Computed values

Au substituting for Cd in wurtzite CdS (P63mc) (1 in 18) was studied in BLYP (remark: doubtful), where its net spin moment of the cell equals 0.329 μB and its largest spin moment on one atom equals 0.085 μB.
A Fe_Ga center (site 1 of 4) in Ga4PAs3 (R3m) (biaxial ε_∥ = -0.5% in (0001) ({111} in cubic indices), 1/16 substitution) was studied in GGA-PBE (remark: doubtful: the moment doesn't fit the electron count, so bands are partly filled on this k-mesh), where its net spin moment of the cell equals 4.064 μB and its largest spin moment on one atom equals 3.008 μB.
Within rev-vdW-DF2, Bi substituting for Cu in CuSe2O5 (P-1) (1 in 4) (remark: doubtful: the moment doesn't fit the electron count, so bands are partly filled on this k-mesh) is found to have a net spin moment of the cell of 1.18 μB and a largest spin moment on one atom of 0.407 μB.
A N_O center (site 4 of 5) in Mg2Zn3O5 (R3m) (20% N-doped) was studied in PBEsol+U (remark: doubtful), where its net spin moment of the cell equals 0.169 μB and its largest spin moment on one atom equals 0.096 μB.
Within GGA-PBEsol, a neutral H_i center in trisodium arsenide (P6_3/mmc) (24-site supercell) (remark: doubtful: the moment doesn't fit the electron count, so bands are partly filled on this k-mesh) is found to have a net spin moment of the cell of 0.558 μB and a largest spin moment on one atom of 0.038 μB.
A Mn_Sc center (site 3 of 3) in YSc3AlN5 (Cm) (1 out of 9) was studied in r²SCAN, where its net spin moment of the cell equals 4 μB and its largest spin moment on one atom equals 3.381 μB.
Within DFT-LDA, P substituting for Te in Hg5S4Te (I-4m2) (1 in 5) (remark: doubtful) is found to have a net spin moment of the cell of 0.000 μB and a largest spin moment on one atom of 0.000 μB.
A C_N center (site 2 of 3) in Al5GaN6 (P31m) (16.7% C-doped) was studied in r2SCAN+D3(BJ), where its net spin moment of the cell equals 1 μB and its largest spin moment on one atom equals 0.194 μB.